Relaxed structures from a DFT study of interstitial O near the interface of amorphous ZrO2 on amorphous SiO2

They can include metastable forms and reference structures, such as a clean host or a free molecule. Learned potentials proposed many of the starting structures, and made any amorphous part.

A periodic cell (O301Si70Zr80, charge -1, net moment 1 μB), relaxed in HSE06:
451
Lattice="11 11 0 -11 11 0 0 0 24.5741" pbc="T T T"
Zr -2.953 7.365 0.113
O -3.918 14.694 0.114
O 6.927 14.678 0.14
Zr -7.652 10.819 0.217
Zr 3.267 10.807 0.235
Si -2.968 13.377 0.196
Zr -2.957 18.361 0.188
Si 7.909 13.373 0.251
O 1.208 3.269 0.537
O 0.718 8.728 0.456
O 1.22 14.285 0.586
O 0.757 19.816 0.578
Zr -6.662 7.629 0.915
Zr 4.33 7.662 0.863
O 6.969 12.249 1.002
O -3.915 12.268 0.95
O -1.749 2.82 1.071
Zr -0.388 4.649 1.144
O -1.651 13.797 1.075
O -4.746 8.044 1.209
Zr -0.385 15.668 1.197
O 6.242 8.026 1.27
Zr -0.211 10.352 1.298
O -9.307 11.317 1.262
O 1.584 11.311 1.27
O -1.962 8.729 1.383
Zr -0.16 21.515 1.428
O -2.266 5.838 1.451
Zr -3.719 10.111 1.484
O -2.263 16.828 1.509
O -2.028 19.712 1.492
Zr 7.248 10.085 1.561
O -7.519 9.317 1.904
O 3.353 9.282 1.92
O -6.962 11.941 1.87
O 3.961 11.898 1.885
O -1.928 11.147 2.03
O 8.989 11.153 2.058
Zr 2.236 13.15 2.12
Zr -8.728 13.153 2.081
O 0.627 5.912 2.283
O 0.677 16.913 2.323
O 3.481 6.747 2.445
O -6.801 14.43 2.532
O 3.481 17.714 2.504
O 4.186 14.37 2.563
O 0.148 1.396 2.847
Zr -5.303 13.009 2.754
Zr 5.662 12.966 2.768
O 0.229 9.13 2.956
O -5.099 10.842 2.954
O 5.811 10.809 2.996
O 0.237 12.586 3.005
O 7.383 14.011 3.007
O -3.57 14.065 3.035
O 0.229 20.2 3.021
Zr -1.708 12.929 3.136
Zr -1.733 1.911 3.167
O -1.173 4.139 3.218
Zr -3.101 4.987 3.163
Zr 1.684 18.706 3.244
Zr 1.717 7.694 3.251
O -3.438 9.127 3.286
O -1.133 15.168 3.254
Zr -3.064 16.048 3.275
O 1.511 3.477 3.393
Zr -1.627 8.287 3.43
O 7.549 9.221 3.442
Zr -7.212 10.502 3.524
Zr 3.726 10.472 3.544
O 1.657 14.574 3.464
Zr -1.631 19.395 3.516
O -5.02 5.478 3.644
Zr 4.069 5.154 3.679
Zr 3.993 16.073 3.738
O -4.97 16.573 3.676
O -8.445 12.042 3.909
O 2.596 12.059 3.983
Zr 0.399 5.051 4.338
O -2.628 6.643 4.285
O -2.774 11.621 4.397
Zr 0.434 16.061 4.371
O -2.561 17.732 4.37
O 2.24 6.03 4.548
O -0.025 7.176 4.473
O -8.18 8.78 4.457
O 2.766 8.812 4.544
O 8.246 11.641 4.495
O 0.008 18.189 4.466
O -5.668 12.739 4.663
O 5.442 12.693 4.733
O 2.252 17.028 4.672
Zr -4.229 10.071 4.878
Zr 6.7 10.218 4.987
Zr 1.158 13.056 5.043
Zr 1.196 2.052 5.051
O -0.939 2.358 5.22
O -6.21 10.13 5.197
O -0.987 13.394 5.24
O 3.965 3.969 5.328
O -1.767 9.079 5.336
O 4.682 10.243 5.299
O 3.862 14.837 5.394
O -3.321 4.413 5.452
O -4.756 8.139 5.489
O -3.339 15.5 5.525
O -1.607 20.164 5.461
O 4.493 6.412 5.577
O 6.216 8.269 5.598
O 0.282 11.228 5.615
Zr -4.368 6.193 5.722
O -10.629 11.209 5.705
O 4.561 17.217 5.66
O 1.34 3.975 5.787
O 1.282 14.912 5.893
Zr -4.417 17.305 5.85
O -0.813 5.355 6.022
Zr -6.785 8.314 6.148
Zr -1.77 11.438 6.132
O -0.77 16.345 6.052
Zr 9.304 11.411 6.215
Zr -1.088 7.369 6.309
Zr 4.197 8.44 6.253
Zr -1.055 18.353 6.305
Zr 4.48 13.179 6.436
Zr -6.518 13.298 6.423
Zr -1.873 3.672 6.618
Zr 2.834 5.252 6.602
O -8.511 12.713 6.622
Zr -1.902 14.692 6.633
O 2.395 12.554 6.746
Zr 2.803 16.15 6.693
O -3.641 10.677 6.751
O 7.436 10.676 6.843
O -2.894 6.79 7.114
O -8.067 9.573 7.123
O -2.798 17.867 7.128
O 0.489 8.304 7.161
Zr -9.934 10.166 7.224
Zr 0.978 10.337 7.217
O -2.612 12.901 7.213
O 8.434 12.896 7.277
O 0.517 19.164 7.288
O 2.817 9.654 7.53
O 3.337 7.043 7.613
O -6.112 11.563 7.55
O 3.236 17.979 7.585
O 4.946 11.584 7.684
O 5.935 13.911 7.661
O 1.212 5.778 7.834
O -1.041 10.484 7.817
O -5.073 13.832 7.789
O 0.156 3.128 7.944
O 3.464 3.788 7.894
O -5.878 8.756 7.943
O -5.007 16.971 7.922
O 5.154 8.851 8.007
O 10.22 10.756 8.033
O 3.458 14.672 8.046
O 1.269 16.546 8.099
O -5.123 5.756 8.234
O 0.114 14.058 8.189
Zr -4.198 11.941 8.299
Zr 6.836 12.05 8.386
O -2.093 4.345 8.501
O -2.097 15.304 8.553
Zr 1.907 2.235 8.67
O -8.996 11.154 8.697
Zr 1.899 13.284 8.696
Zr 1.724 7.623 8.76
Zr -7.059 10.396 8.883
O 1.048 11.463 8.865
Zr 1.679 18.429 8.902
Zr -3.186 17.058 9
Zr -0.012 4.75 9.126
Zr -3.157 6.072 9.063
Zr 4.104 10.37 9.14
O -1.15 6.614 9.27
Zr -6.098 7.403 9.394
Zr 4.969 7.365 9.359
Zr 5.202 14.994 9.38
Zr -0.124 15.664 9.382
O -1.152 17.547 9.378
Zr -6.034 14.817 9.468
O -4.861 10.458 9.642
O -7.823 8.552 9.669
O 6.159 10.486 9.741
O -2.549 12.138 9.705
O 3.445 12.344 9.728
O -7.308 12.885 9.657
O 3.283 8.5 9.806
O 0.456 9.008 9.805
Zr -0.821 10.78 9.836
O 8.53 12.135 9.822
O 0.441 20.002 9.836
O 4.037 5.694 9.922
O -4.09 7.621 9.913
O 6.985 7.62 9.913
O 1.573 3.772 10.09
Zr 10.226 10.91 10.055
O 6.133 13.264 10.109
O -4.154 15.594 10.122
O 3.844 16.797 10.088
O 0.593 1.43 10.184
O -4.022 4.642 10.304
O 1.188 6.409 10.341
O -4.949 13.198 10.395
O 1.43 14.558 10.488
O 1.115 17.269 10.596
Zr -2.906 2.941 10.748
Zr -3.014 13.907 10.654
O -1.909 9.262 10.765
O -1.023 3.791 10.884
O 9.098 9.344 10.885
Zr -0.519 7.606 10.978
O -1.151 14.797 11.03
Zr -0.588 18.695 11.039
Zr -3.937 9.39 11.054
Zr 7.081 9.382 11.15
O -0.166 11.998 11.197
O 4.032 14.645 11.237
O -7.053 10.74 11.327
O -5.962 8.419 11.402
O 3.986 10.589 11.437
O -6.937 14.773 11.441
O 5.176 8.336 11.469
Zr 2.747 5.357 11.62
Zr 2.646 16.123 11.596
Zr 0.54 2.834 11.72
Zr 4.064 12.673 11.698
Zr -6.722 12.786 11.683
O -2.076 6.546 11.879
O -0.492 0.937 11.96
O -2.07 17.677 12.033
Zr 0.185 13.67 12.085
Si -6.835 9.467 12.309
O -3.641 10.855 12.315
Si 4.23 9.299 12.382
O 7.309 10.907 12.371
O 1.365 4.437 12.531
O -2.981 13.378 12.545
O 0.518 7.261 12.643
O 2.262 12.649 12.633
O 7.853 13.481 12.6
O -8.631 12.857 12.665
O 0.431 18.767 12.713
O -3.692 8.089 13.091
O 2.876 8.789 13.091
O -8.205 9.196 13.145
O 5.442 12.607 13.091
O 7.275 8.238 13.199
Si -3.877 12.184 13.194
Si 7.012 12.236 13.226
O -5.436 12.61 13.152
O 1.089 15.32 13.19
O 3.413 17.072 13.195
O 3.65 6.152 13.253
Si -2.611 6.857 13.349
O -5.758 9.706 13.54
Si -2.6 18.07 13.475
O 5.196 9.72 13.649
O 0.134 12.883 13.932
Si 1.551 12.152 14.049
O 1.319 10.562 14.145
O 0.49 2.691 14.216
O -3.299 5.646 14.188
Si 0.141 7.008 14.177
Si -4.782 8.617 14.217
Si -9.186 12.688 14.173
O -1.43 7.42 14.316
O -3.275 16.879 14.327
Si 0.11 18.593 14.267
Si 6.238 8.743 14.389
O -9.56 11.15 14.404
O -1.303 15.25 14.419
O -1.494 18.761 14.438
Si 2.09 9.184 14.462
Si -8.9 9.68 14.536
Si 4.423 6.157 14.645
O -5.598 7.284 14.57
Si 0.298 15.604 14.608
Si 4.237 17.141 14.575
O 0.304 5.48 14.706
O -3.434 11.885 14.724
O 5.478 7.404 14.837
O 7.493 12.013 14.764
O 4.787 15.626 14.836
O -5.862 15.703 14.831
O 0.53 17.172 14.88
O 1.084 8.039 14.992
O -1.683 3.779 15.052
Si -0.082 3.973 15.123
O 0.918 19.732 15.053
O 2.551 12.675 15.187
O -8.14 13.168 15.273
Si -2.539 15.824 15.31
O -3.879 9.321 15.36
Si -2.882 4.772 15.499
O 7.179 9.502 15.467
O 3.143 9.457 15.646
O -7.794 9.682 15.711
Si -3.33 10.78 15.869
Si 7.796 10.958 15.928
O -3.691 14.85 15.925
O 3.53 6.319 16.017
O 0.703 14.877 15.986
O 3.477 17.53 15.975
O 6.885 14.927 16.116
Si 5.268 14.888 16.205
Si -5.294 14.988 16.166
O 9.366 11.023 16.396
O 4.722 13.374 16.398
O -1.826 10.813 16.48
O -5.94 13.544 16.502
O 0.427 3.786 16.631
Si 3.216 12.827 16.645
O -1.826 16.515 16.585
O -2.292 5.741 16.661
Si -7.457 13.075 16.733
O 0.183 12.446 16.994
O -4.257 11.146 17.137
Si 3.397 9.897 17.165
Si -7.623 10.038 17.266
O 7.06 11.342 17.312
Si 0.79 13.938 17.285
O 0.534 1.264 17.357
O 4.968 9.891 17.407
O 3.023 11.435 17.418
O -7.565 11.629 17.397
O -5.806 15.876 17.44
Si 4.165 17.261 17.427
Si 4.218 6.175 17.478
O 4.625 15.705 17.457
O -5.426 7.028 17.646
Si -1.065 11.641 17.643
O 2.373 13.853 17.565
Si 1.021 2.787 17.748
O 2.626 2.971 17.733
Si 10.092 11.588 17.742
O -6.205 9.527 17.792
O 5.204 7.392 17.864
O 2.607 8.924 18.158
O -8.675 9.295 18.238
Si -2.1 16.738 18.152
Si -2.044 5.759 18.254
Si -4.845 10.204 18.289
Si 6.201 10.389 18.269
O -3.416 17.592 18.323
O -1.957 12.781 18.407
O -1.727 1.767 18.512
O 3.084 6.315 18.629
O -0.726 6.606 18.639
O 0.036 14.467 18.622
O 3.136 17.749 18.566
O -3.929 8.923 18.672
O -1.974 4.276 18.84
O 6.989 9.06 18.753
O -0.622 10.607 18.805
O -0.866 17.537 18.788
Si -4.498 7.418 18.904
Si 6.453 7.545 18.864
O 10.255 10.428 18.855
O -2.392 15.337 18.894
O -3.267 6.43 19.019
O 0.394 3.15 19.191
Si -1.434 14.093 19.217
Si 2.696 7.769 19.28
Si 2.536 19.074 19.295
Si -1.211 3.009 19.423
O -5.054 11.123 19.588
O 5.844 11.208 19.608
O 1.269 7.634 19.949
O 1.122 18.722 19.913
Si -0.273 7.248 20.052
Si -0.38 18.245 20.143
O -5.261 7.244 20.308
Si -1.122 10.21 20.295
O 6.061 7.141 20.386
O 3.743 8.28 20.42
O -1.075 8.607 20.419
Si 9.76 10.159 20.379
O -7.494 8.516 20.531
O -2.628 10.707 20.581
O 8.278 10.737 20.641
O -1.248 19.555 20.55
Si -4.051 11.42 20.807
O -1.459 13.867 20.83
Si 6.842 11.438 20.853
O -1.507 2.816 20.997
O -3.887 13.007 20.98
O 7.015 13.023 21.036
O -0.496 6.165 21.246
Si 4.803 7.481 21.352
Si -6.415 7.623 21.356
O 10.756 10.905 21.423
O -0.159 10.959 21.357
O -0.481 17.172 21.354
Si -2.756 13.812 21.81
O 4.011 6.175 21.864
Si 8.152 13.782 21.894
O 3.822 17.304 21.895
O -4.751 10.864 22.137
O -3.353 4.267 22.248
O 6.144 10.839 22.171
O -3.318 15.275 22.181
O 5.386 8.373 22.59
O -5.677 8.45 22.559
O 0.969 1.886 22.765
Si -0.334 6.579 22.814
O 1.016 7.534 22.758
Si -10.629 11.363 22.846
Si 0.376 11.374 22.813
O 0.942 12.907 22.807
O 5.092 15.26 22.925
Si -0.323 17.611 22.909
O 1.022 18.56 22.87
O 2.562 4.123 22.959
O 2.511 15.141 22.976
O -5.839 15.169 23.017
Si 3.855 5.122 23.098
O -9.334 10.316 23.126
O 1.665 10.318 23.104
Si 3.772 16.187 23.084
Si -4.884 9.706 23.221
O -2.504 13.048 23.231
O -1.609 7.42 23.277
Si 6.091 9.678 23.266
O 8.346 12.987 23.299
Si -4.42 4.619 23.422
Si -4.337 15.605 23.407
O -1.587 18.46 23.383
Si 1.953 2.805 23.69
Si 1.55 8.719 23.682
Si 1.936 13.82 23.724
O -4.277 6.144 23.834
O -4.225 17.137 23.814
Si 1.555 19.756 23.782
O -0.205 5.363 23.88
O -0.203 16.375 23.946
O 3.126 8.685 24.043
O -3.489 9.346 23.95
O 7.487 9.368 24.016
O -0.614 11.068 24.019
O -7.851 8.7 24.093
O 10.431 11.129 24.108
O -7.886 12.818 24.244
O 3.086 12.807 24.26
O 3.862 5.985 24.452
O 5.216 10.198 24.544
O -5.695 10.298 24.506
O 3.82 16.984 24.476

A periodic cell (O301Si70Zr80, charge -2), relaxed in HSE06:
451
Lattice="11 11 0 -11 11 0 0 0 24.5741" pbc="T T T"
O 5.224 10.191 0.009
Zr -2.94 7.366 0.12
O -3.962 14.701 0.054
O 7.027 14.667 0.132
Zr -7.617 10.83 0.213
Si 7.986 13.341 0.222
Si -2.996 13.398 0.189
Zr -2.931 18.354 0.201
Zr 3.267 10.777 0.263
O 0.707 8.713 0.44
O 1.292 3.23 0.575
O 1.214 14.276 0.577
O 0.82 19.769 0.628
Zr -6.646 7.617 0.92
Zr 4.34 7.642 0.905
O 7.019 12.218 0.938
O -3.93 12.286 0.95
O -1.691 2.78 1.08
Zr -0.361 4.614 1.138
O -1.684 13.828 1.078
O -4.728 8.043 1.209
O -9.305 11.294 1.225
Zr -0.404 15.665 1.188
O 6.254 7.995 1.296
Zr -0.22 10.336 1.284
O 1.578 11.289 1.28
O -2.229 5.8 1.414
O -1.962 8.727 1.395
Zr -0.163 21.481 1.432
Zr -3.728 10.128 1.483
O -2.271 16.811 1.524
O -2.002 19.696 1.522
Zr 7.258 10.069 1.576
O -7.472 9.315 1.894
O 3.365 9.277 1.936
O 3.959 11.876 1.907
O -7.02 11.97 1.919
O -1.931 11.159 2.003
O 8.982 11.122 2.09
Zr 2.229 13.133 2.122
Zr -8.823 13.08 2.188
O 0.658 5.839 2.299
O 0.668 16.891 2.324
O 3.477 6.742 2.485
O 3.46 17.693 2.482
O 4.178 14.346 2.551
O -6.815 14.452 2.623
O 0.137 1.313 2.775
Zr 5.659 12.944 2.765
Zr -5.338 13.031 2.817
O 0.229 9.119 2.954
O 5.834 10.809 3.003
O -5.132 10.865 2.957
O 0.223 12.58 3.007
O 7.4 13.954 2.983
O -3.59 14.079 3.045
Zr -3.102 4.933 3.089
Zr -1.718 12.936 3.13
O 0.235 20.2 3.053
Zr -1.709 1.87 3.196
O -1.186 4.106 3.231
Zr 1.667 18.677 3.235
Zr 1.699 7.669 3.291
O -3.432 9.18 3.294
O -1.137 15.158 3.267
Zr -3.063 16.051 3.318
Zr -1.631 8.303 3.44
O 1.452 3.381 3.516
O -5.03 5.462 3.543
O 7.551 9.196 3.468
Zr -7.253 10.477 3.542
O 1.662 14.559 3.469
Zr 3.723 10.46 3.565
Zr -1.619 19.399 3.563
Zr 4.072 5.169 3.745
Zr 3.976 16.056 3.715
O -4.965 16.59 3.745
O -8.508 11.982 4.007
O 2.572 12.032 3.984
O -2.678 6.641 4.2
Zr 0.402 4.998 4.36
O -8.16 8.736 4.428
O -2.773 11.628 4.385
Zr 0.432 16.04 4.383
O -2.552 17.73 4.401
O -0.061 7.146 4.459
O 8.29 11.608 4.545
O 0.001 18.163 4.474
O 2.22 6.012 4.582
O 2.752 8.8 4.558
O 5.414 12.696 4.725
O -5.642 12.772 4.732
O 2.252 17.009 4.663
Zr -4.281 10.128 4.867
Zr 6.715 10.198 5.003
Zr 1.147 13.034 5.057
O -0.884 2.313 5.245
O -6.258 10.165 5.217
Zr 1.245 2.014 5.27
O 4.694 10.218 5.299
O -0.983 13.378 5.252
O 3.954 3.984 5.396
O -3.368 4.402 5.376
O -4.785 8.196 5.44
O -1.753 9.053 5.353
O 3.883 14.853 5.388
O -1.581 20.158 5.516
Zr -4.36 6.261 5.551
O 4.474 6.422 5.63
O 6.216 8.259 5.64
O -3.327 15.496 5.566
O 4.593 17.229 5.627
O 0.294 11.199 5.683
O 1.325 3.984 5.881
O 1.293 14.901 5.894
Zr -4.43 17.298 5.893
O -0.843 5.333 5.985
O -10.568 11.195 6.032
Zr -1.77 11.421 6.12
O -0.755 16.319 6.091
Zr -6.829 8.334 6.163
Zr -1.133 7.326 6.321
Zr 4.178 8.438 6.288
Zr 9.353 11.372 6.285
Zr -1.046 18.312 6.346
Zr 4.455 13.192 6.445
Zr -6.477 13.358 6.519
Zr -1.951 3.665 6.551
Zr 2.805 5.246 6.677
O -3.657 10.681 6.731
O 2.417 12.623 6.725
Zr -1.889 14.672 6.694
Zr 2.814 16.144 6.694
O -8.438 12.801 6.777
O 7.42 10.649 6.873
O -2.978 6.737 7.082
O -8.122 9.593 7.128
O 0.46 8.197 7.181
O -2.614 12.879 7.204
O 8.421 12.883 7.235
O -2.821 17.841 7.156
Zr 0.887 10.232 7.288
O 0.556 18.99 7.319
O 2.781 9.69 7.521
O -6.074 11.584 7.549
O 3.24 17.964 7.558
Zr 0.963 20.995 7.583
O 3.276 7.054 7.653
O 4.896 11.573 7.658
O 5.962 13.867 7.711
O -1.136 10.439 7.825
O -5.872 8.74 7.944
O -5.04 13.853 7.9
O 3.506 3.872 7.996
O 1.199 5.716 7.964
O 5.93 5.985 7.996
O 5.105 8.831 8.044
O 3.499 14.667 8.039
O 0.206 3.073 8.093
O 10.097 10.747 8.212
O 0.012 14.069 8.155
O 1.331 16.425 8.181
Zr -4.179 11.93 8.296
Zr 6.799 12.005 8.334
O -2.049 4.408 8.369
O -5.23 5.729 8.461
O -2.195 15.275 8.615
Zr 1.845 13.334 8.653
Zr 1.897 2.204 8.844
Zr 1.679 7.558 8.847
O -8.945 11.147 8.807
O 0.947 11.524 8.821
Zr -7.038 10.389 8.866
Zr -3.235 17.081 9.043
Zr 1.805 18.268 9.05
Zr -3.186 6.016 9.081
Zr 4.044 10.372 9.134
Zr -0.093 4.716 9.223
O -1.204 6.607 9.319
Zr -6.083 7.428 9.44
Zr 4.906 7.365 9.428
Zr 5.245 14.905 9.406
Zr -0.193 15.661 9.409
O -1.216 17.537 9.369
O -4.86 10.471 9.648
Zr -6.066 14.853 9.572
O -7.779 8.624 9.661
O 0.425 9.032 9.721
O 6.109 10.472 9.722
O -2.558 12.186 9.716
O 8.337 12.189 9.728
O 3.345 12.333 9.67
O -7.27 12.954 9.72
O 0.542 19.833 9.731
O 3.225 8.521 9.824
Zr -0.872 10.848 9.838
O -4.06 7.622 9.935
O 6.944 7.659 9.94
O 3.901 5.746 10.089
O 3.484 17.088 10.147
Zr 9.984 11.169 10.224
O -4.211 15.663 10.216
O 0.627 1.343 10.31
O -3.923 4.493 10.275
O 5.959 13.184 10.286
O 1.49 3.769 10.351
O 1.111 6.396 10.487
O -4.965 13.253 10.517
O 1.373 14.531 10.475
Zr -3.049 13.967 10.664
O 0.943 17.18 10.676
O -1.928 9.332 10.768
O -1.138 3.857 10.894
O 9.104 9.417 10.923
Zr -0.579 7.696 11.003
Zr 8.065 13.772 11.037
Zr -0.604 18.718 11.002
Zr -3.947 9.415 11.084
O -1.171 14.805 11.054
O 3.996 14.756 11.149
Zr 7.042 9.42 11.152
O -0.179 11.956 11.267
O -5.93 8.431 11.428
O 3.913 10.629 11.434
O -7.045 10.753 11.365
O 5.137 8.385 11.472
O -7 14.782 11.536
Zr 4.094 12.735 11.595
Zr 2.542 16.135 11.646
Zr 2.56 5.198 11.674
O -1.332 1.442 11.827
Zr 0.271 2.673 11.826
Zr -6.714 12.778 11.758
O -2.074 6.687 11.978
O -2.106 17.696 11.998
Zr 0.169 13.66 12.095
Si -6.831 9.464 12.317
O -3.667 10.914 12.309
O 7.166 11.048 12.283
Si 4.199 9.355 12.387
O -8.669 12.833 12.578
O 2.275 12.854 12.577
O -2.944 13.418 12.554
O 0.425 7.687 12.687
O 0.373 18.763 12.716
O 7.416 13.64 12.845
O 0.991 4.4 12.935
O -3.753 8.221 13.127
O -8.187 9.039 13.099
O 7.261 8.271 13.179
O 2.916 8.789 13.177
Si -3.851 12.238 13.21
O 5.17 12.499 13.212
O -5.409 12.671 13.225
O 0.961 15.356 13.232
O 3.409 17.046 13.213
O 3.395 6.024 13.305
Si 6.76 12.233 13.316
Si -2.613 7.062 13.429
Si -2.638 18.069 13.444
O -5.801 9.796 13.564
O 5.204 9.755 13.634
O 0.359 2.402 14.021
Si 1.697 12.355 14.044
O 0.211 12.95 13.986
Si -9.266 12.544 14.06
Si 0.092 7.375 14.231
O 1.621 10.769 14.176
O -9.609 10.984 14.174
O -3.299 5.872 14.274
Si -4.825 8.734 14.278
Si 6.164 8.683 14.349
O -3.333 16.869 14.273
Si 0.054 18.554 14.272
O -1.462 4.055 14.409
O -1.494 7.74 14.385
O -1.548 18.761 14.425
Si 0.192 4.248 14.481
Si 2.2 9.327 14.537
Si -8.909 9.567 14.463
Si 4.285 6.101 14.63
O 5.371 7.325 14.623
O -5.671 7.412 14.63
O -1.403 15.219 14.634
Si 4.272 17.164 14.564
O 0.337 5.891 14.73
O -3.341 11.932 14.72
Si 0.207 15.566 14.69
O 7.299 11.876 14.796
O 4.998 15.722 14.761
O -6.027 15.641 14.859
O 0.414 17.143 14.937
O 1.023 8.387 15.08
O 2.694 12.951 15.147
O 0.93 19.64 15.061
O -8.219 12.984 15.179
Si -2.628 4.769 15.265
O -3.893 9.431 15.41
Si -2.686 15.878 15.385
O 7.032 9.364 15.533
O -7.807 9.686 15.627
O 3.267 9.457 15.748
O -3.842 3.875 15.897
Si -3.188 10.847 15.877
O 0.623 3.865 16.032
Si 7.586 10.849 15.977
O -3.841 14.883 15.968
O 3.435 17.397 15.954
O 3.534 6.405 16.052
O 0.689 14.872 16.07
Si 5.553 14.98 16.093
Si -5.457 14.915 16.196
O 4.924 13.509 16.34
O -1.638 10.847 16.389
O -1.909 5.454 16.545
O 9.134 10.946 16.477
O -6.092 13.449 16.5
Si 3.421 12.984 16.578
O -2.129 16.738 16.642
Si -7.639 13.007 16.687
O 0.262 1.44 17.091
O 0.414 12.39 17.074
Si -7.613 10.035 17.181
O -3.948 11.278 17.232
Si 0.834 2.97 17.332
Si 3.37 9.962 17.268
O 6.74 11.257 17.288
O 3.309 11.558 17.3
Si 0.948 13.922 17.341
O -7.899 11.596 17.41
O 5.005 15.844 17.372
Si 4.125 17.21 17.412
Si 4.316 6.237 17.463
O -6.073 9.889 17.508
O 2.552 13.95 17.546
O -6.002 15.762 17.483
O 2.441 2.994 17.578
O 5.618 7.181 17.639
Si -0.902 11.604 17.625
Si 9.947 11.684 17.678
O -5.809 7.367 17.773
O 4.794 9.613 17.892
Si -2.122 5.727 18.106
O -8.466 9.062 18.136
O 2.347 9.171 18.235
Si -2.026 16.767 18.245
O -3.464 6.538 18.304
Si -4.773 10.375 18.26
Si 6.132 10.297 18.412
O -1.769 12.752 18.403
O 9.078 12.836 18.44
O 3.28 6.643 18.629
O 2.999 17.432 18.558
O 0.105 3.473 18.7
O -0.895 6.582 18.693
O -4.02 9.021 18.734
O 0.244 14.389 18.729
O -0.674 17.506 18.726
Si -4.589 7.511 18.812
O 7.081 9.037 18.768
O -0.576 10.52 18.785
O 10.312 10.617 18.843
O -2.194 15.276 18.814
O -2.336 4.366 18.941
Si 6.542 7.517 18.915
O -3.202 17.566 18.943
Si -1.264 14.051 19.236
Si 2.641 18.878 19.239
Si -1.38 3.126 19.268
Si 2.601 7.964 19.295
O -5.05 11.253 19.576
O 5.891 11.162 19.739
O 1.194 7.536 19.868
O 1.238 18.741 19.967
Si -0.35 7.212 20.063
Si -0.28 18.263 20.099
O -5.014 7.105 20.325
O 5.796 7.249 20.317
Si -1.11 10.195 20.282
Si 9.842 10.21 20.344
O -7.278 8.331 20.372
O -1.142 19.6 20.419
O 3.528 8.478 20.54
O -1.107 8.593 20.459
O -2.604 10.747 20.532
O 8.352 10.734 20.675
Si -4.021 11.466 20.795
O -1.382 13.857 20.85
O -1.433 2.873 20.878
Si 6.935 11.455 20.925
O -3.835 13.045 20.991
O 7.114 13.044 21.034
O -0.521 6.14 21.272
Si -6.235 7.513 21.311
O -0.136 10.941 21.342
O -0.462 17.223 21.333
Si 4.633 7.614 21.364
O 10.831 10.906 21.424
Si -2.692 13.833 21.814
Si -2.731 2.822 21.852
O 3.878 6.297 21.91
O 3.965 17.229 21.878
O -4.705 10.865 22.114
O -3.273 4.289 22.235
O -3.242 15.306 22.165
O 6.26 10.922 22.283
O -5.597 8.434 22.501
O 5.354 8.465 22.559
O 1.037 7.517 22.745
O 0.971 1.88 22.818
Si -0.308 6.557 22.829
Si 0.405 11.358 22.799
O 0.984 12.887 22.794
Si -10.599 11.345 22.869
O -5.809 15.271 22.875
Si -0.314 17.628 22.9
O 1.051 18.547 22.893
O 2.593 4.121 22.989
O 2.572 15.112 22.983
O 5.163 15.194 22.958
Si 3.855 5.165 23.085
O 1.688 10.297 23.101
Si 3.851 16.139 23.09
Si -4.842 9.701 23.193
O -9.309 10.295 23.16
O -2.476 13.066 23.24
O -1.57 7.401 23.316
Si 6.105 9.702 23.298
O 8.485 13.03 23.262
Si -4.313 15.643 23.346
Si -4.346 4.599 23.418
O -1.562 18.493 23.387
Si 2.016 2.776 23.706
Si 1.562 8.699 23.68
Si 1.959 13.806 23.732
O -4.245 6.13 23.828
O -4.183 17.166 23.778
Si 1.595 19.732 23.814
O -0.153 5.333 23.883
O -3.457 9.345 23.945
O -0.224 16.378 23.932
O -0.59 11.063 24.003
O -7.804 8.68 24.085
O 3.131 8.655 24.071
O 7.488 9.339 24.05
O 10.432 11.068 24.105
O -7.804 12.752 24.121
O 3.091 12.791 24.302
O 3.923 5.963 24.482
O -5.663 10.291 24.476
O 3.874 16.962 24.465
